Calculated properties

[r2SCAN ΔSCF on r2SCAN+rVV10 geometries] hydroxylated monoclinic HfO2(-111) surface (2.3 terminal OH/nm², 2.3 bridging OH/nm²), Si atom (bonded to 2 Cl, and to O of the surface) of intact adsorbed SiCl2, surface concentration Γ = 0.76 nm⁻² (remark: its lab check passed, but had no case like this; at best metastable, as a reacted form is lower): EB(Si 2p3/2) (adsorbate-free surface E_vac = 0, calibrated to one experimental line) = 106.68 eV
[HSE06 on r2SCAN geometries] amorphous In-Ga-O with In:Ga = 2:1, O atom (bonded to 2 In and 2 Ga; to 2 In and 1 Ga without the defect; 3.14 Å from the defect) at interstitial H (charge -1; as a hydroxyl; nearest metals Ga at 2.4 Å, In at 2.5 Å, In at 2.7 Å, In at 2.7 Å and In at 2.8 Å) (remark: such values missed their lab check; a learned potential made the glass; metals trap two of the electrons, and in HSE06 such forms are almost never as stable as charge +1; the sign means little, as η is near 1): electric quadrupole coupling constant C_Q of the O-17 nucleus = 3.35 MHz
[HSE06 hybrid DFT] α-Ge, V(Ge)-Bi(Ge) complex, at the measured lattice, charge -2, spin 1/2, about Cs symmetry, nucleus: Bi with 4 Ge at 2.73 to 3.20 Å, part of the defect, 3.29 Å from the atom with the most spin (remark: probably depends on the cell's size; sensitive to the k-mesh; the isotropic part lacks core polarization): ²⁰⁹Bi isotropic hyperfine parameter a = -33.8 MHz, anisotropic ²⁰⁹Bi hyperfine constant b (A∥ = a + 2b) = 4.27 MHz
[PBEsol on HSE06 geometries] rutile GeO2, V(O)-Ga(Ge) complex, spin-1/2 center with charge 0, near-Cs symmetry (remark: this charge is never the stable one): total net spin on gallium atoms = 0.07 electrons, total net spin on germanium atoms = 0.45 electrons, total net spin on oxygen atoms = 0.47 electrons
[HSE06 hybrid DFT] Al2O3 on Si(001), O atom (bonded to 2 Al at 1.70 to 1.71 Å with an angle of 137°; 6.1 Å from the defect's centre; 3.6 Å into the amorphous Al2O3 from the other interface) at an O vacancy (charge 0; 6.7 Å into the amorphous Al2O3 from the interface) in a stack (remark: one small model of the interface; includes a wider rearrangement of the stack): ground-state IAO charge of O = -0.96 e
[rev-vdW-DF2] interstitial of B within the atomic layer of free-standing single-layer InSe (remark: the same atoms are lower as another defect; not checked against measurements): binding energy of the free neutral atom to the sheet (positive if bound) = 2.51 eV
[ωB97M-V//ωB97X-D3(BJ)] gas-phase dissociative electron attachment e⁻ + MnCp(CO)2(OH2) → Mn(CO)2(OH2)⁻ (as loosely held pieces) + Cp (remark: not checked against measurements; the double hybrid and the other functionals disagree; a ground state's spin is unsure; spin-contaminated): thermochemical threshold Eth(0 K) = 3.17 eV
[r2SCAN meta-GGA] wurtzite ZnO, C(O), total magnetization (μB): 3 for q = +1, 2 for q = 0 (remark: one charge is never the lowest (negative U); from an extrapolated curve; such barriers missed their lab check, and real ones can be far lower): classical thermal barrier for electron capture from the 1D configuration-coordinate model, starting charge state +1 = 0.01 eV
[harmonic transition-state theory on optB88-vdW//rev-vdW-DF2] elementary step HI_ad → H_ad + I_ad on the Mo(110) surface in the presence of 2.9 coadsorbed (CH3)3CN per nm², 1.75 nm² surface supercell (remark: the same calculation in rev-vdW-DF2 missed its lab check on clean surfaces' barriers; any barrier to entering the layer is left out; the saddle is mainly another motion than the bond's breaking): base-10 logarithm of the reaction probability per incident gas molecule at 300 °C, if not blocked by the layer = 0.0
[HSE06 on r2SCAN geometries] amorphous In-Zn-O with In:Zn = 5:1, In atom (neighbours O at 2.06, 2.10, 2.12, 2.14 and 2.32 Å; nearest metal In at 3.16 Å; 2.47 Å from the defect) at an O vacancy (charge +2; the missing O was bonded to 3 In; nearest metals In at 2.3 Å, In at 2.5 Å, In at 2.8 Å, In at 3.2 Å and In at 3.2 Å) (remark: such values missed their lab check, which had only other elements; a learned potential made the glass): ¹¹⁵In quadrupolar coupling constant C_Q = 175 MHz, η (EFG) = 0.71
[LAK with a full core hole on r2SCAN geometries] a-InGaZnO (In:Ga:Zn = 2:1:3), O atom (neighbours In at 2.00 Å (which has 6 O), In at 2.10 Å (6 O), In at 2.10 Å (5 O); 3.4 Å from the defect) at an O vacancy (charge 0; the missing O was bonded to 2 In and 2 Zn; nearest metals Zn at 1.6 Å, In at 1.7 Å, In at 2.4 Å, Zn at 2.4 Å and Zn at 3.7 Å) (remark: such values missed their lab check; a learned potential made the glass): O K-edge onset energy relative to that of the same atom in the defect-free cell = -0.35 eV, ΔE_centroid (O K-edge XAS, relative to the same atom without the defect) = -0.01 eV
[LAK on r2SCAN geometries] amorphous In-Ga-O with In:Ga = 1:1, Ga atom (bonded to 4 O at 1.81 to 1.90 Å), defect-free, melt-quenched sample 5 (remark: such values missed their lab check; a learned potential made the glass; the sign means little, as η is near 1): C_Q (e²qQ/h) of ⁷¹Ga = -13.4 MHz